{"compound": "NbTaCN", "space_group": "Pmma", "system": "m/n superlattice, m = 1, n = 1", "method": "WC", "average DOS within approximately ±0.4 eV of the Fermi level [states/eV per atom]": 0.412}
{"compound": "Ni2PdCo", "space_group": "P2/m", "method": "PBE", "average DOS within approximately ±0.4 eV of the Fermi level [states/eV per atom]": 1.302, "DOS spin polarization near EF [%]": -72.39, "max. atomic spin moment ms [μ_B]": 1.873}
{"compound": "NiMnAs", "space_group": "Pmm2", "method": "PBE", "average DOS within approximately ±0.4 eV of the Fermi level [states/eV per atom]": 0.652, "DOS spin polarization near EF [%]": -31.09, "max. atomic spin moment ms [μ_B]": 2.838}
{"compound": "CuRh", "space_group": "R-3m", "system": "1 + 1 superlattice", "method": "PBEsol", "remark": "doubtful", "average DOS within approximately ±0.4 eV of the Fermi level [states/eV per atom]": 1.133}
{"compound": "ordered Ta0.5Nb0.5W2", "space_group": "Cmme", "system": "m/n superlattice, m = 2, n = 2", "method": "PBEsol", "average DOS within approximately ±0.4 eV of the Fermi level [states/eV per atom]": 0.496}
{"compound": "TaNb5N6", "space_group": "P-62m", "method": "PBEsol", "average DOS within approximately ±0.4 eV of the Fermi level [states/eV per atom]": 0.202}
{"compound": "CuLi2Ge", "space_group": "F-43m", "method": "PBE", "average DOS within approximately ±0.4 eV of the Fermi level [states/eV per atom]": 0.264}
{"compound": "Ni2Pd2SiGe3", "space_group": "Pm", "system": "1 + 1 superlattice", "method": "r²SCAN", "average DOS within approximately ±0.4 eV of the Fermi level [states/eV per atom]": 0.304}
{"compound": "bcc Fe", "space_group": "Im-3m", "observed": "ordered moment = 2.18 μB (for Fe, spin moment, 3d plus 4s, neutron diffraction)", "method": "r²SCAN", "average DOS within approximately ±0.4 eV of the Fermi level [states/eV per atom]": 0.622, "DOS spin polarization near EF [%]": -63.75, "max. atomic spin moment ms [μ_B]": 2.820}
{"compound": "Sn2Cu2CeLa", "space_group": "P-3m1", "system": "m/n superlattice, m = 1, n = 1", "method": "PBE", "remark": "doubtful: the average over energy may be far from the value at the Fermi level itself, and can even change the other way", "average DOS within approximately ±0.4 eV of the Fermi level [states/eV per atom]": 1.205, "DOS spin polarization near EF [%]": 50.22}
{"compound": "TaMo", "space_group": "P4/mmm", "system": "3 + 3 superlattice", "method": "PBEsol", "average DOS within approximately ±0.4 eV of the Fermi level [states/eV per atom]": 0.652, "polarization-averaged intraband plasma energy [eV]": 6.878, "Drude plasma frequency for light polarized in the basal plane [eV]": 7.351, "c-axis Drude plasma frequency [eV]": 5.817, "orientation-averaged ρλ product [10⁻¹⁶ Ω m²]": 7.765, "ab-plane ρ × λ [10⁻¹⁶ Ω m²]": 6.804}
{"compound": "NbTaSi2C4", "space_group": "P3m1", "system": "m/n superlattice, m = 1, n = 1", "method": "PBE", "average DOS within approximately ±0.4 eV of the Fermi level [states/eV per atom]": 0.369}